Calculations on Ga₄GeS₂Si (I4̄) with DFT-LDA (remark: doubtful: it includes the strain energy of another functional's geometry) yield an energy relative to the composition-weighted average of Ga₂GeS and Ga₂SiS in their I4̄2d forms of 0.275 meV/atom.